Computed values

PBEsol+U+D3(BJ) run on Cd2BiSbO6 (No. 148) finished: lowest Γ-point phonon frequency excluding acoustic modes (imaginary reported as negative) = 70.78 cm⁻¹, relative permittivity εr (electronic contribution, averaged over directions) = 5.741, isotropically averaged refractive index n(λ → ∞) = 2.396, extraordinary minus ordinary refractive index = -0.152
r2SCAN run on Ta3In intermetallic (No. 123), (100)-plane biaxial strain: +2.4% finished: lattice parameter c = 6.511 Å, crystal density = 14.25 g cm⁻³, avg. NN distance rNN = 2.884 Å, shortest Ta–neighbor distance in the first coordination shell = 2.843 Å, longest Ta bond length in the first coordination shell = 3.513 Å, lattice strain Δd/d0 of the (100) planes = -2.376 %
r2SCAN run on BeGePAs (No. 24) finished: harmonic average of the effective mass of holes over crystal directions = 0.240 m_e, highest Γ-point phonon frequency of the simulation cell = 569.4 cm⁻¹
PET-OMat-S (machine-learned potential) run on MgZn4S3Se2 (R3m), +1.2% uniaxial strain along [1-100] finished: E(ε) − E(0) = 0.761 meV/atom, uniaxial stress (tension positive) = 0.911 GPa
r²SCAN+rVV10 run on Hf2NbSe2Te4 (P3m1) finished: volume = 27.6 A^3/atom
optB88-vdW run on In2AsN (No. 123) finished: mean density of states in a window of roughly ±0.4 eV centred on EF = 0.510 states/eV per atom, highest Γ-point phonon frequency of the simulation cell = 247.1 cm⁻¹
PET-OMAD-S (machine-learned potential) run on lanthanum scandium tin nitride (La2ScSnN) (No. 123) finished: ΔHf = -1.05 eV atom⁻¹
PET-MAD-S 1.6 (machine-learned potential) run on AgCu2Al2 intermetallic (No. 156) finished: bulk modulus B0 = 107 GPa
vdW-DF3-opt1 run on K2HfF4Cl2 (C2/m) finished: ΔHf = -3.12 eV atom⁻¹
vdW-DF3-opt2 run on PdAuIn2 intermetallic (No. 123) (remark: without LO-TO splitting) finished: highest-frequency Γ mode without LO–TO splitting = 149 cm⁻¹
LDA run on Sr2Mn2OTe2F2 (No. 139) finished: net magnetic moment μ = 0.00 μB per atom
GFN1-xTB (tight binding) run on NbSi3CGe3 (Pmm2) finished: bulk modulus B0 = 87 GPa
r²SCAN+SOC run on silver antimonide (Ag3Sb) (No. 59) finished: mean density of states in a window of roughly ±0.2 eV centred on EF = 0.184 states/eV per atom
r2SCAN run on HfRuAl2 (F-43m), on the lattice of TiRuAl2 finished: avg. NN distance rNN = 2.649 Å, average Hf-site bond length (8 nearest neighbors) = 2.649 Å
HSE06 run on Ba6S5Te (No. 12), +2.25% shear deformation between [001] and [010] finished: computed Eg (direct) = 2.936 eV
rev-vdW-DF2+U run on Lu2MoO6 (I-42m) finished: volume = 13.6 A^3/atom